DFT results

beta-Ga2O3 in C2/m, Fe on Ga's site next to Li on Ga's site, charge -2, spin 5/2, on the Ga site with 6 O at a mean 2.00 Å and the Ga site with 6 O at a mean 2.00 Å, about C1 symmetry, nucleus: O with 1 Ga at 1.79 Å, 1 Fe at 1.86 Å and 1 Li at 2.06 Å, 1.86 Å from the atom with the most spin by r2SCAN on HSE06 geometries (remark: in a test radical the isotropic part was over 25% off the all-electron value) -> Fermi contact hyperfine coupling a_iso of ¹⁷O -18.4 MHz, axial component of the ¹⁷O hyperfine tensor, (A∥ − A_iso)/2 -2.07 MHz
cubic yttrium(III) oxide, pair made of a substitutional Ge impurity at the Y site and a substitutional Hf impurity at the Y site, charge -1, spin 1/2, on the Y site with 6 O at a mean 2.28 Å and the Y site with 6 O at a mean 2.28 Å, about C1 symmetry, nucleus: O with 1 Ge at 1.95 Å and 3 Y at 2.26 to 2.37 Å, 1.95 Å from the atom with the most spin by r2SCAN on HSE06 geometries (remark: in a test radical the isotropic part was over 25% off the all-electron value) -> Fermi contact hyperfine coupling a_iso of ¹⁷O -12.3 MHz, axial component of the ¹⁷O hyperfine tensor, (A∥ − A_iso)/2 -6.81 MHz